Within the study of a defect (r2SCAN, against HSE06's band edges), V on In's site in InAl3As4 [P-43m] is found to have an energy of formation of the defect with the Fermi energy at the gap centre, in the growth limit that favours it of 1.27 eV.
rhombohedral HfZr₄N₅ [#166] was studied in r2SCAN, where its enthalpy of formation equals -1.82 eV atom⁻¹.
Within r2SCAN, monoclinic Hg₃SeS₂(13-3) [#9] is found to have a surface energy σ of 0.23 J m⁻².
tetragonal Cu₈Si(301) [#139] was studied in RPBE (remark: on (301), next to Cu), where its RPBE activation energy for O₂* dissociation equals 0.15 eV and its RPBE dissociative adsorption energy of O₂ (adjacent fragments) equals -2.84 eV.